Calculated properties

(101) surface of α-cristobalite SiO2 at a coverage of 4.9 NH2 nm⁻², MoOCl4 adsorbed, slab cell with a surface area of 1.63 nm² by r2SCAN+rVV10 (remark: the slab has a lower form; the surface is metastable, as it has a lower form) => nearest-neighbor distance from the molecule's Mo to surface N 2.46 Å, net charge of the adsorbed molecule by Bader charge analysis -0.13 e